Relaxed structures from a DFT study of Zn on Ga's site at the threading screw (c-type) dislocation in GaN (P63mc)

They can include metastable forms and reference structures, such as a clean host or a free molecule. Learned potentials proposed many of the starting structures, and made any amorphous part.

The defect in the dipole's cell (Ga335N336Zn, charge -1), relaxed in r2SCAN:
672
Lattice="17.5781 -19.2567 2.5678 20.6375 19.2567 -2.5087 0 0 10.3674" pbc="T T T"
N 15.38 13.3 -1.391
N 16.966 10.535 -1.336
N 23.312 10.562 -1.301
N 24.895 13.329 -1.291
N 20.138 10.553 -1.24
N 18.546 13.313 -1.189
N 21.721 13.324 -1.161
N 20.116 16.084 -0.951
N 23.292 16.093 -0.992
Ga 13.749 8.701 -0.913
Ga 26.522 8.725 -0.887
Ga 15.346 11.455 -0.798
Ga 15.343 5.951 -0.653
Ga 24.927 5.981 -0.671
Ga 16.941 8.704 -0.679
Ga 23.331 8.725 -0.663
Ga 24.926 11.475 -0.731
Ga 20.135 8.718 -0.593
Ga 18.536 11.461 -0.617
Ga 21.731 11.469 -0.595
Ga 16.933 14.211 -0.575
Ga 18.54 5.964 -0.502
Ga 21.733 5.979 -0.503
Ga 20.126 14.214 -0.461
Ga 23.321 14.221 -0.51
N 4.249 3.24 -0.253
Ga 16.951 3.214 -0.319
Ga 20.138 3.226 -0.267
Ga 23.313 3.243 -0.326
Ga 18.513 16.959 -0.247
Ga 21.702 16.965 -0.229
Ga 12.197 0.461 0.024
Ga 15.384 0.467 -0.002
Ga 18.568 0.471 0.014
Ga 21.737 0.484 0.027
Ga 24.879 0.515 0.009
N 32.785 3.207 -0.025
N 7.495 3.23 0.059
N 9.263 0.387 0.236
Ga 2.63 2.288 0.227
Ga 17.009 -2.284 0.329
Ga 23.386 -2.262 0.393
Ga 5.826 2.286 0.352
Ga 34.436 2.264 0.359
N 28.247 -3.171 0.49
Ga 13.826 -2.285 0.485
N 9.051 5.95 0.505
N 31.213 5.958 0.467
Ga 26.561 -2.232 0.626
Ga 31.185 2.268 0.601
N 29.499 3.194 0.699
N 10.619 8.704 0.699
N 29.653 8.73 0.73
Ga 24.982 -5.014 0.79
N 8.948 -3.147 0.777
N 10.737 3.214 0.811
Ga 32.853 5.01 0.826
N 7.43 -5.926 0.919
Ga 12.244 -5.026 0.909
Ga 10.634 -2.247 0.94
Ga 9.049 2.385 0.874
Ga 7.392 5.032 0.873
N 28.05 5.969 0.926
N 12.22 5.945 0.976
N 13.791 8.697 1.043
Ga 10.649 -7.776 1.139
Ga 26.569 -7.779 1.084
N 31.379 -3.166 1.144
N 26.481 8.734 1.069
Ga 28.152 -4.994 1.19
Ga 8.985 7.78 1.152
N 15.391 11.44 1.155
N 24.898 11.497 1.224
N 5.814 -3.165 1.315
Ga 29.687 4.998 1.303
N 15.37 5.921 1.304
N 24.895 5.958 1.285
N 16.963 8.687 1.275
N 23.311 8.722 1.291
N 18.553 11.464 1.337
Ga 29.739 -7.786 1.448
Ga 9.063 -4.988 1.362
N 13.799 3.137 1.444
N 26.466 3.175 1.365
Ga 10.581 5.024 1.394
N 20.137 8.707 1.361
N 21.725 11.48 1.358
N 16.978 14.223 1.379
N 23.309 14.253 1.445
Ga 7.478 -7.776 1.497
N 34.52 -3.171 1.513
Ga 29.734 -2.192 1.532
N 18.549 5.934 1.453
N 21.726 5.949 1.452
Ga 12.162 7.788 1.54
Ga 28.111 7.796 1.54
N 20.139 14.236 1.492
N 16.969 3.166 1.638
N 23.32 3.185 1.631
Ga 13.755 10.538 1.649
Ga 31.326 -5.03 1.683
N 7.162 -0.373 1.663
N 28.233 0.352 1.728
N 20.147 3.18 1.69
Ga 26.522 10.562 1.716
N 18.55 16.994 1.706
N 21.715 17.002 1.726
Ga 5.876 -5.034 1.784
N 1.023 -0.409 1.848
N 4.164 -0.391 1.804
Ga 28.12 2.3 1.841
Ga 26.526 5.052 1.82
Ga 15.346 7.783 1.844
Ga 15.369 13.258 1.84
Ga 7.396 -2.255 1.889
N 32.876 -0.376 1.853
N 36.066 -0.411 1.91
Ga 13.75 5.028 1.873
Ga 24.93 7.808 1.851
Ga 16.95 10.527 1.894
Ga 23.334 10.558 1.928
Ga 24.928 13.316 1.936
N 12.25 0.289 1.98
N 15.413 0.395 1.954
N 18.587 0.418 1.97
N 21.772 0.426 1.985
N 24.973 0.416 1.975
Ga 18.544 7.791 2.002
Ga 21.738 7.805 2.007
Ga 20.14 10.547 1.99
Ga 18.542 13.287 2.04
Ga 32.9 -2.289 2.142
N 29.531 -0.279 2.059
Ga 12.23 2.218 2.059
Ga 16.949 5.042 2.104
Ga 23.337 5.06 2.094
Ga 21.733 13.302 2.068
N 18.61 -16.023 2.244
Ga 4.248 -2.281 2.186
N 2.621 2.351 2.183
Ga 20.145 5.052 2.171
Ga 23.321 16.057 2.234
N 15.391 -16.03 2.291
N 17.017 -2.337 2.284
N 20.209 -2.326 2.27
Ga 8.805 0.342 2.309
Ga 15.38 2.288 2.324
Ga 24.938 2.319 2.302
N 34.45 2.345 2.318
N 5.805 2.379 2.301
Ga 20.126 16.043 2.277
N 13.837 -2.362 2.437
N 23.413 -2.321 2.353
Ga 18.563 2.3 2.406
Ga 21.75 2.31 2.409
N 17 -13.29 2.495
N 20.212 -13.284 2.507
N 18.614 -5.071 2.489
N 21.813 -5.062 2.54
N 13.784 -13.295 2.64
N 18.608 -10.549 2.604
N 17.011 -7.814 2.63
N 20.213 -7.806 2.619
N 15.419 -5.081 2.586
N 26.648 -2.339 2.607
Ga 2.599 0.462 2.585
Ga 5.716 0.473 2.583
N 31.241 2.432 2.611
N 23.425 -13.289 2.691
N 15.401 -10.555 2.679
N 21.816 -10.545 2.684
N 25.011 -5.049 2.746
Ga 17.007 -0.453 2.707
Ga 20.185 -0.444 2.712
Ga 23.377 -0.428 2.743
Ga 34.475 0.446 2.671
Ga 37.651 0.454 2.657
Ga 31.363 0.558 2.663
Ga 17.007 -16.973 2.79
N 13.812 -7.818 2.794
N 23.414 -7.799 2.759
Ga 13.846 -0.461 2.757
Ga 26.59 -0.42 2.764
N 8.964 2.269 2.83
N 7.422 5.06 2.827
N 32.848 5.088 2.781
N 12.197 -10.541 2.905
N 25.016 -10.55 2.919
N 12.232 -5.092 2.861
N 10.68 -2.423 2.9
N 26.603 -7.798 3.04
Ga 18.618 -3.201 2.984
Ga 21.807 -3.187 3.023
Ga 4.201 3.212 2.973
Ga 15.408 -14.231 3.111
Ga 18.603 -14.222 3.053
Ga 21.792 -14.22 3.145
N 10.609 -7.773 3.096
N 28.203 -5.062 3.149
Ga 15.445 -3.212 3.07
Ga 10.716 -0.537 3.109
N 9.031 7.767 3.111
Ga 17.013 -11.474 3.231
Ga 20.201 -11.466 3.238
Ga 17.028 -5.963 3.206
Ga 20.211 -5.951 3.186
Ga 25.007 -3.162 3.199
Ga 32.877 3.204 3.193
Ga 15.429 -8.725 3.339
Ga 18.614 -8.714 3.256
Ga 21.798 -8.706 3.325
Ga 23.394 -5.939 3.316
N 9.01 -4.993 3.324
Ga 7.377 3.179 3.271
N 29.626 5.045 3.27
Ga 13.821 -11.479 3.379
Ga 23.384 -11.467 3.403
N 29.785 -7.799 3.405
Ga 13.853 -5.978 3.384
Ga 12.302 -3.243 3.366
N 10.627 4.971 3.356
Ga 24.976 -8.709 3.541
N 7.433 -7.755 3.454
N 29.932 -2.484 3.476
N 12.204 7.752 3.499
N 28.065 7.799 3.498
Ga 12.237 -8.713 3.567
Ga 26.56 -5.947 3.611
N 31.417 -5.09 3.631
N 13.79 10.528 3.605
Ga 10.643 -11.482 3.672
Ga 10.655 -5.939 3.726
N 5.845 -4.981 3.742
Ga 28.194 -3.228 3.712
Ga 8.979 5.926 3.729
Ga 31.284 5.942 3.688
N 26.487 10.565 3.672
N 7.43 -2.173 3.848
N 27.954 2.248 3.8
N 13.795 4.986 3.831
N 26.459 5.041 3.777
N 15.376 7.763 3.799
N 24.895 7.802 3.806
N 16.967 10.533 3.848
N 15.381 13.297 3.792
Ga 9.062 -8.703 3.898
Ga 28.15 -8.711 3.872
Ga 29.628 3.217 3.869
Ga 10.572 8.701 3.926
N 20.139 10.551 3.944
N 23.313 10.562 3.883
N 24.896 13.328 3.892
Ga 29.749 -5.965 4.035
Ga 9.079 -3.169 3.981
N 12.242 2.177 4.004
Ga 10.566 3.138 4.004
N 23.304 5.04 4.048
N 18.553 7.779 3.955
N 21.724 7.795 3.96
Ga 29.701 8.714 3.959
N 18.549 13.309 3.994
N 21.723 13.323 4.023
Ga 7.478 -5.935 4.146
N 32.99 -2.27 4.09
N 4.255 -2.233 4.142
Ga 29.73 -0.695 4.12
N 16.966 5.012 4.059
N 20.139 5.027 4.125
Ga 12.154 5.933 4.203
Ga 28.107 5.97 4.159
N 20.118 16.082 4.232
N 23.293 16.092 4.191
N 15.383 2.247 4.278
N 24.876 2.286 4.254
Ga 13.75 8.7 4.271
Ga 26.523 8.725 4.297
Ga 31.391 -3.302 4.392
N 18.558 2.265 4.36
N 21.728 2.276 4.363
Ga 15.346 11.453 4.386
Ga 5.895 -3.178 4.54
N 2.646 0.501 4.538
N 5.85 0.535 4.516
Ga 15.344 5.95 4.531
Ga 24.927 5.983 4.515
Ga 16.942 8.703 4.505
Ga 23.332 8.725 4.521
Ga 24.926 11.474 4.453
N 31.318 0.412 4.616
N 34.5 0.484 4.624
N 37.676 0.492 4.611
Ga 26.52 3.251 4.587
Ga 20.137 8.716 4.591
Ga 18.537 11.458 4.567
Ga 21.732 11.469 4.588
Ga 16.936 14.206 4.609
N 17.009 -16.916 4.747
Ga 34.522 -3.229 4.739
N 13.778 -0.509 4.713
N 16.979 -0.49 4.661
N 20.16 -0.482 4.667
N 23.318 -0.476 4.696
N 26.411 -0.475 4.726
Ga 13.743 3.2 4.666
Ga 18.542 5.963 4.682
Ga 21.735 5.977 4.681
Ga 20.127 14.212 4.722
Ga 23.321 14.221 4.674
N 18.603 -3.226 4.939
Ga 7.506 -0.405 4.902
Ga 28.021 0.53 4.935
N 4.251 3.241 4.93
Ga 16.954 3.213 4.865
Ga 20.146 3.225 4.918
Ga 23.33 3.244 4.857
Ga 18.515 16.956 4.936
N 18.606 -14.174 5.007
N 15.395 -3.232 5.027
N 21.809 -3.22 4.98
Ga 4.257 -0.45 5.037
Ga 21.703 16.964 4.955
N 15.406 -14.178 5.067
N 21.802 -14.166 5.098
N 20.216 -5.962 5.141
Ga 1.055 -0.461 5.076
Ga 32.894 -0.503 5.066
Ga 36.084 -0.472 5.136
N 10.466 -0.406 5.09
N 32.834 3.224 5.143
N 17.008 -11.441 5.185
N 20.21 -11.437 5.191
N 18.612 -8.703 5.21
N 17.008 -5.967 5.16
N 25.023 -3.212 5.16
Ga 12.198 0.461 5.208
Ga 15.386 0.467 5.182
Ga 18.571 0.471 5.198
Ga 21.743 0.484 5.211
Ga 24.889 0.519 5.192
N 7.496 3.23 5.243
N 13.806 -11.441 5.334
N 15.407 -8.705 5.293
N 21.818 -8.702 5.279
N 13.798 -5.963 5.341
N 23.423 -5.96 5.273
N 12.169 -3.207 5.33
N 23.412 -11.448 5.358
N 9.264 0.387 5.42
Ga 2.633 2.288 5.411
Ga 15.414 -16.06 5.514
Ga 18.6 -16.05 5.471
N 12.2 -8.701 5.523
N 25.017 -8.716 5.498
Ga 17.01 -2.284 5.513
Ga 20.199 -2.277 5.497
Ga 5.828 2.286 5.536
Ga 34.461 2.266 5.548
N 10.606 -11.46 5.629
N 26.622 -5.957 5.57
Ga 23.389 -2.259 5.578
N 31.232 5.968 5.643
Ga 17.008 -13.304 5.723
Ga 20.193 -13.296 5.736
N 10.592 -5.935 5.686
Ga 18.613 -5.034 5.719
N 28.25 -3.173 5.671
Ga 13.826 -2.285 5.669
N 9.052 5.951 5.688
Ga 18.607 -10.545 5.834
N 28.198 -8.727 5.83
Ga 20.206 -7.786 5.849
Ga 15.427 -5.04 5.816
Ga 21.802 -5.025 5.769
Ga 26.571 -2.223 5.81
Ga 31.277 2.243 5.79
N 29.592 3.214 5.81
Ga 13.826 -13.304 5.866
Ga 23.376 -13.301 5.917
Ga 15.422 -10.549 5.908
Ga 21.793 -10.541 5.913
N 9.02 -8.699 5.855
Ga 17.019 -7.792 5.86
N 10.619 8.704 5.883
N 29.655 8.729 5.916
Ga 13.832 -7.794 6.023
Ga 23.393 -7.782 5.988
N 29.792 -5.955 5.992
Ga 24.984 -5.009 5.974
N 8.948 -3.147 5.961
N 10.738 3.214 5.995
Ga 32.867 5.012 6.015
Ga 24.979 -10.551 6.146
Ga 12.235 -10.549 6.13
N 7.43 -5.926 6.103
Ga 12.244 -5.026 6.092
Ga 10.635 -2.247 6.123
Ga 9.05 2.385 6.058
Ga 7.393 5.032 6.057
N 28.057 5.967 6.106
N 12.221 5.945 6.16
N 13.792 8.697 6.227
Ga 10.649 -7.775 6.323
Ga 26.569 -7.779 6.268
N 31.384 -3.174 6.325
Ga 8.985 7.78 6.336
N 26.484 8.732 6.252
N 15.391 11.439 6.339
Ga 28.152 -4.995 6.375
N 24.899 11.497 6.408
Ga 9.063 -4.988 6.546
N 5.814 -3.165 6.499
N 26.52 3.168 6.543
Ga 29.712 5.013 6.501
N 15.371 5.92 6.488
N 24.903 5.953 6.47
N 16.964 8.686 6.459
N 20.138 8.706 6.545
N 23.313 8.72 6.475
N 18.554 11.463 6.521
N 21.726 11.48 6.542
Ga 29.739 -7.787 6.632
N 13.8 3.137 6.627
Ga 10.582 5.024 6.577
N 18.551 5.933 6.637
N 21.73 5.947 6.636
N 16.977 14.223 6.563
N 23.309 14.253 6.628
Ga 7.478 -7.775 6.681
N 34.526 -3.18 6.696
Ga 29.739 -2.205 6.716
Ga 12.163 7.788 6.724
Ga 28.114 7.793 6.73
N 20.138 14.236 6.676
N 7.163 -0.373 6.847
N 16.972 3.166 6.822
N 23.339 3.182 6.813
Ga 13.755 10.538 6.833
Ga 31.328 -5.035 6.867
N 28.27 0.365 6.904
N 20.154 3.179 6.873
Ga 26.523 10.561 6.9
N 18.548 16.994 6.89
N 21.713 17.002 6.91
Ga 5.876 -5.034 6.968
N 1.025 -0.41 7.032
N 4.165 -0.391 6.987
N 32.891 -0.401 7.032
Ga 26.538 5.049 7.008
Ga 15.346 7.783 7.027
Ga 24.933 7.805 7.035
Ga 15.369 13.257 7.024
Ga 7.396 -2.255 7.073
N 36.072 -0.415 7.094
N 15.414 0.395 7.138
Ga 28.168 2.301 7.095
Ga 13.751 5.028 7.057
Ga 16.951 10.527 7.078
Ga 23.334 10.557 7.112
Ga 24.928 13.316 7.12
N 29.546 -0.297 7.233
N 12.251 0.29 7.164
N 18.59 0.418 7.154
N 21.777 0.426 7.168
N 24.983 0.414 7.155
Ga 12.23 2.218 7.243
Ga 18.545 7.79 7.186
Ga 21.74 7.803 7.19
Ga 20.14 10.546 7.174
Ga 18.542 13.288 7.224
Ga 32.907 -2.302 7.327
Ga 16.95 5.042 7.288
Ga 23.343 5.057 7.279
Ga 21.733 13.302 7.252
N 18.615 -16.022 7.426
Ga 4.248 -2.281 7.37
N 2.623 2.351 7.367
Ga 20.148 5.051 7.355
Ga 23.32 16.057 7.418
N 15.407 -16.027 7.471
N 17.018 -2.336 7.468
N 20.211 -2.325 7.454
N 23.416 -2.32 7.537
Ga 8.805 0.342 7.493
Ga 15.382 2.288 7.507
Ga 24.963 2.315 7.489
N 34.466 2.339 7.504
N 5.806 2.379 7.485
Ga 20.125 16.043 7.46
N 13.838 -2.362 7.621
Ga 18.567 2.3 7.589
Ga 21.76 2.31 7.592
N 17.004 -13.288 7.678
N 20.214 -13.283 7.691
N 18.615 -5.07 7.673
N 21.814 -5.061 7.723
N 31.304 2.372 7.716
N 13.793 -13.29 7.824
N 18.61 -10.548 7.787
N 17.012 -7.812 7.814
N 20.214 -7.805 7.802
N 15.42 -5.08 7.77
N 26.654 -2.33 7.787
Ga 2.599 0.461 7.769
Ga 5.716 0.473 7.767
Ga 31.374 0.528 7.845
Ga 37.652 0.453 7.841
N 23.426 -13.288 7.875
N 15.404 -10.552 7.862
N 21.817 -10.544 7.868
N 23.415 -7.798 7.943
N 25.013 -5.046 7.929
Ga 13.847 -0.46 7.941
Ga 17.008 -0.453 7.89
Ga 20.188 -0.443 7.896
Ga 23.383 -0.427 7.928
Ga 34.477 0.441 7.852
Ga 17.016 -16.973 7.975
N 13.813 -7.816 7.977
N 12.233 -5.092 8.045
Ga 26.6 -0.405 7.956
N 8.964 2.269 8.014
N 7.422 5.06 8.011
N 32.848 5.074 7.971
N 12.2 -10.538 8.087
N 25.017 -10.549 8.102
N 10.68 -2.422 8.083
Ga 18.606 -14.222 8.237
N 26.603 -7.797 8.224
Ga 18.619 -3.2 8.167
Ga 21.809 -3.186 8.207
Ga 4.202 3.212 8.157
Ga 15.415 -14.229 8.296
Ga 21.793 -14.22 8.328
N 10.609 -7.772 8.28
N 28.202 -5.062 8.333
Ga 15.445 -3.211 8.254
Ga 10.717 -0.536 8.293
N 9.032 7.767 8.294
Ga 17.015 -11.473 8.415
Ga 20.202 -11.465 8.421
Ga 18.614 -8.713 8.44
Ga 17.029 -5.962 8.389
Ga 20.212 -5.95 8.37
Ga 25.013 -3.157 8.381
Ga 32.864 3.184 8.373
N 29.627 5.079 8.431
Ga 15.43 -8.723 8.523
Ga 21.799 -8.705 8.508
Ga 23.396 -5.937 8.5
N 9.01 -4.993 8.507
Ga 12.303 -3.243 8.55
Ga 7.377 3.179 8.455
N 10.627 4.971 8.539
Ga 13.825 -11.475 8.563
Ga 23.385 -11.466 8.587
N 7.433 -7.755 8.638
N 29.785 -7.799 8.589
Ga 13.854 -5.977 8.568
Ga 24.976 -8.709 8.725
N 29.933 -2.492 8.659
N 12.204 7.753 8.682
N 28.06 7.802 8.685
Ga 12.238 -8.711 8.751
Ga 26.56 -5.947 8.795
N 31.418 -5.092 8.816
N 13.79 10.529 8.789
Ga 10.649 -11.477 8.861
Ga 10.655 -5.939 8.91
N 5.845 -4.981 8.926
Ga 28.194 -3.226 8.897
Ga 8.979 5.927 8.912
Ga 31.271 5.932 8.869
N 26.485 10.566 8.856
N 7.429 -2.173 9.032
N 27.846 2.162 9.02
Zn 29.582 3.204 9.049
N 13.795 4.986 9.015
N 26.458 5.035 8.963
N 15.376 7.764 8.983
N 24.893 7.802 8.99
Ga 9.062 -8.703 9.083
Ga 28.15 -8.711 9.056
N 18.552 7.78 9.139
N 21.723 7.796 9.143
Ga 10.572 8.702 9.11
Ga 29.701 8.71 9.139
Ga 29.749 -5.965 9.218
Ga 9.079 -3.169 9.165
N 12.241 2.177 9.187
Ga 10.565 3.138 9.187
N 16.965 5.013 9.242
N 23.3 5.041 9.231
Ga 7.478 -5.935 9.33
N 32.987 -2.27 9.277
N 4.255 -2.233 9.326
Ga 29.717 -0.7 9.3
N 20.136 5.028 9.308
Ga 28.12 5.958 9.331
N 24.841 2.278 9.437
Ga 12.153 5.933 9.387
N 15.381 2.247 9.461
N 18.553 2.265 9.543
N 21.714 2.275 9.545
Ga 31.39 -3.303 9.578
Ga 5.895 -3.178 9.723
N 2.644 0.501 9.722
N 5.849 0.535 9.7
N 16.976 -0.491 9.845
N 20.156 -0.483 9.85
N 31.295 0.408 9.808
N 34.49 0.482 9.808
N 37.671 0.492 9.795
Ga 13.742 3.2 9.85
Ga 26.49 3.24 9.775
N 17.015 -16.917 9.931
Ga 34.52 -3.227 9.923
N 13.777 -0.509 9.897
N 23.308 -0.481 9.88
N 26.384 -0.505 9.919
N 18.601 -3.227 10.123
Ga 7.505 -0.405 10.086
Ga 27.994 0.506 10.117
N 18.607 -14.174 10.191
N 15.394 -3.232 10.211
N 21.806 -3.223 10.163
Ga 32.88 -0.494 10.25
Ga 4.255 -0.45 10.221
N 15.408 -14.18 10.251
N 21.803 -14.166 10.282
N 17.008 -5.967 10.344
N 20.214 -5.963 10.324
N 25.016 -3.222 10.343
Ga 1.052 -0.46 10.26
Ga 36.077 -0.471 10.319
N 10.465 -0.406 10.273
N 17.008 -11.442 10.369
N 20.21 -11.437 10.375
N 18.612 -8.703 10.393
N 13.806 -11.444 10.518
N 23.412 -11.448 10.541
N 15.407 -8.706 10.477
N 21.817 -8.703 10.463
N 13.798 -5.963 10.524
N 23.421 -5.963 10.457
N 12.168 -3.207 10.514
Ga 15.418 -16.062 10.7
Ga 18.602 -16.051 10.655
N 12.201 -8.7 10.707
N 25.018 -8.717 10.682
Ga 20.197 -2.278 10.681
N 10.613 -11.457 10.816
N 26.621 -5.957 10.754
Ga 17.009 -13.304 10.907
Ga 20.193 -13.296 10.919
N 10.591 -5.935 10.869
Ga 18.613 -5.035 10.902
Ga 13.823 -13.309 11.049
Ga 18.607 -10.545 11.017
N 9.02 -8.699 11.039
N 28.199 -8.727 11.014
Ga 17.019 -7.793 11.044
Ga 20.205 -7.787 11.032
Ga 15.427 -5.04 11
Ga 21.801 -5.027 10.952
Ga 23.376 -13.301 11.101
Ga 15.421 -10.551 11.092
Ga 21.793 -10.542 11.097
Ga 13.833 -7.794 11.207
Ga 23.392 -7.783 11.171
N 29.792 -5.954 11.176
Ga 24.979 -10.551 11.33
Ga 12.236 -10.549 11.315
